Calculated properties

r2SCAN meta-GGA predicts that GdMnNi2Cu2(1 1 0) in Cmmm, orthorhombic has a surface energy of 1.6 J/m2.

r2SCAN meta-GGA gives C14H3F4(0001) in P-6, hexagonal a surface energy of 0.2 J/m2.

r2SCAN+rVV10 predicts that NbO2(0 1 0) in P21/c, monoclinic has a surface energy of 1.5 J/m2.

r2SCAN+U gives the (10-10) surface of NiCr2O7 in P63/m a surface energy of 0.3 J/m2.

r2SCAN meta-GGA gives SmNiH3(0 0 1) in Cmcm, orthorhombic a surface energy of 1.0 J/m2.

r2SCAN+U predicts that CsCuO(1 0 1) in Pnma, orthorhombic has a surface energy of 0.3 J/m2.

r2SCAN+rVV10 gives Sn5P12S5(1 0 2) in P21, monoclinic (remark: perhaps lowered by a distortion) a surface energy of 0.4 J/m2.

r2SCAN meta-GGA predicts that the (114) surface of Li8Cr3Si6F6 in I4/mmm has a surface energy of 0.9 J/m2.

r2SCAN+rVV10 predicts that MgInSbSe(1 2 0) in Pmn21, orthorhombic has a surface energy of 0.7 J/m2.

r2SCAN meta-GGA gives Cu3GaAl2O6(01-12) in P-3m1, trigonal a surface energy of 1.0 J/m2.

r2SCAN+rVV10 gives Ag2SiS3(1 0 0) in Cmc21, orthorhombic a surface energy of 0.3 J/m2.

r2SCAN meta-GGA predicts that CaPdSi3(1 0 0) in I4mm, tetragonal has a surface energy of 0.9 J/m2.